DFT results

compound  space group  theory  enthalpy of formation [eV atom⁻¹]
Ga2In2P3As  No. 119  r2SCAN  -0.40